r2SCAN gives CsAg (R-3m) a formation energy from the elements of 0.03 eV/atom.
r²SCAN+rVV10 gives cubic Ge$_3$Sb$_4$O$_{12}$ (I$\bar{4}$3d, no. 220) a V/N of 15.0 Å³ per atom.